DFT results

Compound & System & Functional & Remark & O 1s chemical shift in binding energy, referenced to the average of all O sites in the defect-free film [eV] \\
\hline
amorphous form of InGaZnO$_4$ & O atom (neighbours Ga at 1.91 Å (which has 5 O), Zn at 2.01 Å (5 O), In at 2.08 Å (4 O); 2.61 Å from the defect) at an O vacancy (charge 0; the missing O was bonded to 2 In, 1 Ga and 1 Zn; nearest metals In at 1.8 Å, Zn at 1.9 Å, Ga at 2.2 Å, In at 2.7 Å and Zn at 3.2 Å) & LAK ΔSCF on r2SCAN geometries & not checked against measurements; a learned potential made the glass & -0.38 \\